Computed values

Calculations on the 121Sb nuclear gamma resonance (NGR) spectrum of tetragonal Ni₁₂SnSb₃ (#123) with r²SCAN yield an average isomer shift relative to InSb of 3.04 mm/s.

Calculations on triclinic Tl₂SiSe₃ (#2) with r2SCAN+rVV10 yield a Vzz at the Si nucleus of -2.27 ×10²¹ V/m² and an asymmetry parameter of the electric field gradient at Si of 0.78.

With r2SCAN+rVV10, we obtain for C24H20CuN14O6 (P-1) a me* (DOS) of 14 mₑ, a conduction-band effective DOS at 300 K of 1.3e+21 per cm³, a spacing of the two lowest conduction bands in the spin channel of the CBM of 0.73 eV, an energy distance to the bottom of the conduction band of opposite spin of 0.70 eV, a hole density-of-states effective mass of 11 mₑ and an effective DOS Nv (T = 300 K) of 8.9e+20 per cm³.

Calculations on cubic Rh₃SnH (#221) with r²SCAN yield a density of states at the Fermi level of 0.51 per eV per atom.

With r²SCAN, we obtain for orthorhombic Ti₂Bi₃Sb (#42) a Ti 3d partial density of states at the Fermi level per eV per Ti atom of 0.47, a Bi 6s partial density of states at the Fermi level per eV per Bi atom of 0.009, a Bi 6p partial density of states at the Fermi level per eV per Bi atom of 0.18, a Sb 5s partial density of states at the Fermi level per eV per Sb atom of 0.008 and a Sb 5p partial density of states at the Fermi level per eV per Sb atom of 0.16.

Calculations on rhombohedral Rb₈OBr₃Cl₃ (#166) with r2SCAN+rVV10 yield an occupation n_3p per Cl atom of 5.8 and a VBM-referenced center of mass of the occupied Cl 3p partial DOS of -3.44 eV.

With r²SCAN, we obtain for monoclinic CaP₂N₄ (#9) an effective mass of conduction electrons along a direction inclined 12° to the reciprocal lattice vector a* of 0.63 mₑ, a conduction-band effective mass along b of 1.2 mₑ and an effective electron mass at 12° to the c direction of 2.7 mₑ.

Calculations on monoclinic Na₃BiO₄ (#13) with r²SCAN yield a me* at 6° from the ab-plane normal of 0.40 mₑ, a conduction-band effective mass along b of 0.43 mₑ and an effective mass mn* for electrons 6° away from the a axis of 0.50 mₑ.